Computed values

β-Si3N4 (0001) slab, Si-H coverage 6.0 nm⁻² and NH coverage 6.0 nm⁻², etch step (*N)2(*NH)SiH + HF(g) + H2O(g) → (*N)2SiHF···*NH2 + H2O(g) (HF adding across the Si-N back bond (to *NH), with H2O as the proton's relay), 1.50 nm² cell by transition-state theory on HSE06-D3(BJ)//r2SCAN+rVV10 with a ωB97M-V cluster correction (remark: r2SCAN+rVV10 missed its lab check on barriers; a lower path may exist) → log10 of the rate constant of crossing the barrier in s⁻¹ (from the adsorbed state, 25 °C) -9.1, log10 of the rate constant of crossing the barrier in s⁻¹ (from the adsorbed state, 250 °C) -0.5, log10 of the rate constant of crossing the barrier in s⁻¹ (from the adsorbed state, 600 °C) 4.0
monoclinic ZrO2 [P21/c], Al on Zr's site next to Sr on Zr's site, in its lowest form at each charge by DFT-HSE06 (remark: not checked against measurements) → lowest principal value of the elastic dipole (positive if it expands the crystal) (charge -3, Fermi level at the valence band top) 1.5 eV, middle principal value of the elastic dipole (positive if it expands the crystal) (charge -3, Fermi level at the valence band top) 5.4 eV, highest principal value of the elastic dipole (positive if it expands the crystal) (charge -3, Fermi level at the valence band top) 25.3 eV
amorphous In-Zn-O with In:Zn = 2:1, hydroxyl's O at interstitial H (charge +1) by LAK with a full core hole on r2SCAN geometries (remark: such values missed their lab check; a learned potential made the glass; some sites aren't minima in HSE06; some sites include a lasting rearrangement of the glass) → scatter (1σ) of the shift of the centroid of the O K-edge absorption (over 32 sites) 0.22 eV, shift of the centroid of the O K-edge absorption (relative to the same atom without the defect, mean over the 5 sites where it's bonded to 2 In) 1.03 eV, shift of the centroid of the O K-edge absorption (relative to the same atom without the defect, mean over the 10 sites where it's bonded to 2 In and 1 Zn) 1.10 eV, shift of the centroid of the O K-edge absorption (relative to the same atom without the defect, mean over the 10 sites where it's bonded to 3 In) 0.99 eV, shift of the centroid of the O K-edge absorption (relative to the same atom without the defect, mean over the 3 sites where it's bonded to 1 In and 1 Zn) 1.25 eV, shift of the centroid of the O K-edge absorption (relative to the same atom without the defect, mean over the 4 sites where it's bonded to 1 In and 2 Zn) 0.86 eV
4H-silicon carbide [No. 186], V_C-Sc_Si associate, on the hexagonal site of C and the quasi-cubic site of Si, net spin 0 μB at charge -1 and 1 μB at charge -2 by DFT-r2SCAN (remark: the spin is unsure; a lower electronic state was found; such values missed their lab check) → relaxation energy (charge -1, from the geometry of charge -2) 0.44 eV, Huang Rhys factor (charge -1, from the geometry of charge -2) 9.0, effective phonon energy (charge -1, along the -1/-2 configuration coordinate) 43 meV, relaxation energy (charge -2, from the geometry of charge -1) 0.45 eV, Huang Rhys factor (charge -2, from the geometry of charge -1) 8.9, effective phonon energy (charge -2, along the -1/-2 configuration coordinate) 45 meV
carbon [No. 227], Ir_C center, net spin 1 μB at charge 0 and 0 μB at charge -1 by DFT-HSE06 → transition level above valence band (0/-1) 4.30 eV, transition level below conduction band (0/-1) 0.99 eV
Ga-for-Ta substitution in amorphous Ir45Ta55, mean over sites by PBEsol on r2SCAN geometries (remark: not checked against measurements; a learned potential made the glass; only 2 sites gave a value; sites were chosen for an easy hop of the host's atom) → binding energy to a neighbouring Ta vacancy (positive if they attract) -0.25 eV
interstitial H close to the interface of HfO2 on the Ga-terminated (001) surface of GaAs, 5.4 Å into the GaAs from interface 2, the lower cation-terminated (001) face of GaAs against HfO2, bonded to 1 As + 1 Ga at charge +1, bonded to 1 Ga at charge -1 by DFT-HSE06 (remark: one site in one model; a metastable level; this method missed its lab check) → vertical level above valence band of GaAs (charge +1 to 0) 1.52 eV, relaxation energy after the vertical transition (charge +1 to 0) 0.33 eV, vertical level above valence band of GaAs (charge 0 to +1) 0.75 eV, relaxation energy after the vertical transition (charge 0 to +1) 0.43 eV, mass-weighted displacement ΔQ between the charge states (+1/0) 3.0 amu^½ Å
monoclinic hafnia, Ta_Hf-C_O associate, charge +2, spin 1/2, on the O site with 3 Hf at a mean 2.08 Å, about C1 symmetry, nucleus: Hf with 7 O at 2.03 to 2.24 Å, 3.11 Å from the atom with the most spin by PBEsol on HSE06 geometries → net spin on the atom (in its Voronoi cell) 0.012 electrons
α-cristobalite SiO2(101) at a hydroxyl coverage of 4.9 nm⁻² (one OH per silanol Si), reaction O-InMe2* + MeNH2 → O-InMe(NHMe)* + CH4 (co-reactant's ligand exchange; following O-H* + InMe3 → O-InMe2* + CH4; the grafted In is bonded to one O and one OH of the surface), 1.63 nm² cell by transition-state theory on r2SCAN+rVV10 (remark: this method missed its lab check on barriers) → log10 of the rate constant of crossing the barrier in s⁻¹ (from the adsorbed state, 100 °C) -1.2, log10 of the rate constant of crossing the barrier in s⁻¹ (from the adsorbed state, 200 °C) 1.7, log10 of the rate constant of crossing the barrier in s⁻¹ (from the adsorbed state, 300 °C) 3.6, log10 of the rate constant of crossing the barrier in s⁻¹ (from the adsorbed state, 400 °C) 4.9
Hf/C co-doped Al0.67Sc0.33N (4.17% Hf on metal sites, 4.17% C on anion sites) constrained to the flat-layered hexagonal geometry, stress-free, one quasi-random Al30Sc16Hf2C2N46 cell by r2SCAN+rVV10 (remark: not checked against measurements) → lattice constant a 3.448 Å, lattice constant c 4.332 Å
hexagonal boron nitride, N_B-B_N associate, at the measured lattice, charge -1, spin 1/2, about C1 symmetry, nucleus: N with 3 B at 1.43 to 1.47 Å, 2.6 Å from the atom with the most spin by DFT-HSE06 (remark: this charge is never the stable one) → isotropic ¹⁴N hyperfine coupling a -3.83 MHz, axial ¹⁴N hyperfine coupling b (A∥ = a + 2b) -0.46 MHz, quadrupole coupling eQVzz/h of ¹⁴N -0.80 MHz, field-gradient asymmetry η 0.58, net spin on the atom (in its Voronoi cell) 0.000 electrons, net s spin on the atom (in its PAW sphere) -0.002 electrons
gas-phase reaction MoOCl3 + H2O2 → MoO(OOH)Cl2 + HCl by PW6B95-D3(BJ)//ωB97X-D3(BJ) (remark: the same calculation in ωB97M-V missed its lab check on transition metals' reaction enthalpies) → reaction enthalpy at 298 K -12.1 kJ/mol
α-gallium(III) oxide [No. 167], Al_i center, charge +3, no free-carrier scattering, 1e20 defects/cm³, averaged over directions by r2SCAN + T-matrix and Boltzmann transport (remark: this method missed its lab check on dopants that give free carriers; the defect's scattering is probably a little low) → lattice thermal conductivity at 300 K (free paths limited by boundaries to 20 nm) 4.80 W/(m K), lattice thermal conductivity at 300 K (free paths limited by boundaries to 100 nm) 6.85 W/(m K), lattice thermal conductivity at 300 K (free paths limited by boundaries to 1000 nm) 9.90 W/(m K)
tetragonal STO, Ru_Ti center, net spin 2 μB at charge 0 and 1 μB at charge -1 by DFT-r2SCAN (remark: depends on the cell's size; may include a distortion of the host itself; this method missed its lab check) → transition level above valence band (0/-1) 1.71 eV, transition level below conduction band (0/-1) 0.59 eV
Se replacing Si near the interface of SiO2 on Si(001), 3.7 Å into the Si from interface 1 by DFT-r2SCAN (remark: one site in one model; shallow levels aren't counted) → stable charge with the Fermi level at the VBM of Si 2 e, stable charge with the Fermi level at the CBM of Si 0.00 e
amorphous Si2N2O slab with 1.7 NH2/nm², 3.4 OH/nm² and 3.4 NH/nm² on its surface, surface O atom (bonded to H and Si, and to Hf of the adsorbate; donating an H bond to O; 1.1 Å below the adsorbate-free surface's top heavy atom) beside intact adsorbed Hf(NMe2)4, coverage 0.85 per nm² by r2SCAN ΔSCF on r2SCAN+rVV10 geometries (remark: its lab check passed, but had no case like this; one small patch, and a learned potential made the glass; the surface is metastable, as it has a lower form) → core-level O 1s binding energy (from the vacuum level of the adsorbate-free surface, calibrated to one measured line) 537.20 eV, core-level O 1s binding-energy shift (relative to the substrate's own line) 0.85 eV, initial-state part of the O 1s shift (relative to the substrate's own line) 0.65 eV, final-state (screening) part of the O 1s shift (relative to the substrate's own line) 0.20 eV
Ni3Sn4 [No. 12] by r2SCAN+SOC + Boltzmann transport (remark: the same calculation in r2SCAN missed its lab check) → electron mean free path at 295 K, as ρλ over the phonon-limited resistivity (xx, along a) 10.1 nm, electron mean free path at 295 K, as ρλ over the phonon-limited resistivity (yy, along b) 11.0 nm, electron mean free path at 295 K, as ρλ over the phonon-limited resistivity (zz) 10.2 nm, current-weighted electron mean free path at 295 K (xx, along a) 11.3 nm, current-weighted electron mean free path at 295 K (yy, along b) 12.2 nm, current-weighted electron mean free path at 295 K (zz) 11.1 nm
AbC AbC-stacked SnSSe/ZrS2 heterobilayer with SnSSe on top, ordered Se-Sn-S from the bottom, sites lettered from the bottom, anions in capitals, strained to a common lattice by rev-vdW-DF2 (remark: not checked against measurements) → electrostatic potential step (vacuum above minus below) -302.8 mV, interlayer shear mode of rigid layers 17.2 cm-1, interlayer breathing mode of rigid layers 35.5 cm-1
a single In adatom at a close-packed step of W(110) by transition-state theory on RPBE with r2SCAN+rVV10's prefactor (remark: the same calculation in r2SCAN+rVV10 missed its lab check on barriers) → rate per path of hopping on the terrace (25 °C) 3.8e+09 s⁻¹, rate per path of hopping on the terrace (100 °C) 1.4e+10 s⁻¹, rate per path of hopping on the terrace (250 °C) 6e+10 s⁻¹
the gas-phase reaction RuCp2 + Si(NH2)(OSiH3)3 → Ru(NH2)Cp + Si(OSiH3)3(cyclo[CHCHCHCHCH]), second reactant: a molecular model of an amino group on oxide; surface modeled: silicon oxynitride by ωB97X-D3(BJ) → reaction entropy at 298 K and 1 bar 27.0 J/(mol K), zero-point contribution to the reaction enthalpy -4.5 kJ/mol
gas-phase abstraction Mo((CH3)3CN)2Cl2 + H → Mo(CH3C(CH2)(CH3)N)((CH3)3CN)Cl2 + H2 by transition-state theory with Eckart tunneling on PBE0-D3(BJ)//ωB97X-D3(BJ) (remark: not checked against measurements) → log10 of the rate constant in cm³ molecule⁻¹ s⁻¹ (100 °C, high-pressure limit) -14.7, log10 of the rate constant in cm³ molecule⁻¹ s⁻¹ (200 °C, high-pressure limit) -13.9, log10 of the rate constant in cm³ molecule⁻¹ s⁻¹ (300 °C, high-pressure limit) -13.3, log10 of the rate constant in cm³ molecule⁻¹ s⁻¹ (400 °C, high-pressure limit) -12.8
uncoated rutile-phase TiO2(110), ordered monolayer of the carboxylic acid C7HF5O2 (R-COOH → RCOO* + H*, R = pentafluorophenyl, H* on a surface anion), 2.61 molecules per nm², 1 per cell by rev-vdW-DF2 (remark: this kind of calculation missed its lab check; sensitive to the slab's thickness) → monolayer thickness (from the uncoated surface's top atom to the molecules', not counting H) 6.9 Å
LiRh3 [No. 44], (110) top surface, current along [001], single crystal with fully diffuse surfaces by r2SCAN + a Boltzmann size-effect model (remark: not checked against measurements; its bulk resistivity comes from a calculation that missed its lab check) → square-wire resistivity at 295 K (5 nm wide) 24.8 μΩ cm, square-wire resistivity at 295 K (10 nm wide) 18.2 μΩ cm, square-wire resistivity at 295 K (20 nm wide) 15.0 μΩ cm
α-PdCl2 (110) surface, reaction Pd(OH)* + Cl* + H2O(g) → Pd(OH)2* + HCl(g) at a top Pd atom (originally bonded to 4 Cl), 1.55 nm² cell by RPBE//r2SCAN+rVV10 (remark: not checked against measurements) → reaction energy of the ligand's uptake 0.67 eV
near-interface N vacancy in Si4O5N2/Si(001), 3.0 Å into the amorphous Si4O5N2 from interface 2, at a site bonded to 3 Si, Fermi level at the VBM of Si, against N2 molecules by DFT-HSE06 (remark: one site in one model; the defect moves or rebonds away from this site; its rebonding leaves an atom further out short of a bond; not checked against measurements) → formation energy (charge 0) 3.36 eV, formation energy (charge -1) 3.96 eV
gaseous VO(OMe)3, name: trimethoxooxovanadium by binary-encounter-Bethe (BEB) theory on G0W0 levels//ωB97X-D3(BJ) (remark: not checked against measurements) → total electron-impact ionization cross section at 12 eV 0.389 Å², total electron-impact ionization cross section at 15 eV 1.99 Å², total electron-impact ionization cross section at 20 eV 5.95 Å², total electron-impact ionization cross section at 30 eV 12.0 Å², total electron-impact ionization cross section at 50 eV 17.6 Å², total electron-impact ionization cross section at 70 eV 19.3 Å²
Rh atom inserted into amorphous SnO2, charge +3, mean over cells by PBEsol on r2SCAN geometries (remark: not checked against measurements; a learned potential made the glass; charge or spin leaves the guest in some cells) → barrier to migrate 10 Å from its lowest site 4.29 eV
the gas-phase abstraction Rh(C2H4)2(acac) + F → Rh(CH3C(O)CHC(CH2)O)(C2H4)2 + HF, acac: acetylacetonate by r2SCAN-D4//ωB97X-D3(BJ) (remark: the same calculation in ωB97M-V missed its lab check on transition metals' reaction enthalpies) → reaction enthalpy at 298 K -183.8 kJ/mol
V_In close to the interface of Al2O3 and In-terminated InP(001), 1.2 Å into the InP from interface 1, the upper cation-terminated (001) face of InP against Al2O3, at a site bonded to 2 O + 2 P by DFT-r2SCAN (remark: one site in one model; the defect moves or rebonds away from this site; the same calculation in HSE06 missed its lab check) → effective correlation energy U (charge -1) 0.65 eV
rupture of the Si–Si bond in SiH(OH)2-SiH3 (a cluster representing silicon) on acid hydrolysis with H3O⁺ in aqueous medium, 3 further explicit waters, etchant at 1 mol/L, direct path with no adduct by LC-ωPBE-D3(BJ)/SMD//B3LYP-D4 (remark: this method missed its lab check; probably too high, as the hydronium must stay beside the bond) → Gibbs energy of the reactant complex relative to the separated reactants (25 °C) 32.1 kJ/mol, Gibbs energy of the transition state relative to the separated reactants (Si-O forms, Si-Si breaks and 3 H transfers, 25 °C) 157.9 kJ/mol, Gibbs energy of the product complex relative to the separated reactants (25 °C) -60.2 kJ/mol
antipolar orthorhombic (Pbca) ZrO2 with In on 6.25% of the cation sites and compensating vacancies on 1.56% of the O sites, clamped to the polar phase's (111) plane at +2% biaxial strain, in its own lowest orientation, one quasi-random Zr30In2O63 cell by r2SCAN+rVV10 (remark: not checked against measurements) → energy relative to the polar Pca21 film -1.4 meV per formula unit
thermal ALD of HfSi on Si-terminated HfSi(210) (axes b < c < a) from Hf(N(CH3)2)3Cp, then SiCl4, then H2, doses: 10 Pa for 2 s then 100 Pa for 10 s then 100 Pa for 10 s, with 5 s purges by a mean-field microkinetic model on r2SCAN+rVV10//rev-vdW-DF2 (worse than guessing on published processes) (remark: this model missed its lab check; the model has no sink for the precursor's carbon, so any that stays limits growth; some by-products' volatility is assumed; no growth of HfSi, with solid Si3N4 favoured; that may be false, as this functional puts deposition too far uphill; not yet steady) → net Hf growth per cycle (400 °C) 0.00 atoms/nm², net Si growth per cycle (400 °C) 0.017 atoms/nm²